Computed values

| compound | space group | system | theory | result |
|---|---|---|---|---|
| Sc2InN3 | I4/mmm | +0.75% biaxial strain in the (001) plane | GGA-PBEsol | energy relative to the unstrained cell 1.446 meV/atom; mean in-plane stress, positive in tension 2.813 GPa |
| double perovskite NbLa<sub>2</sub>LiO<sub>6</sub> | - | [001]–[010] shear strain: +1.5% | GGA-PBEsol | energy relative to the unstrained cell 0.583 meV/atom; shear stress 0.984 GPa |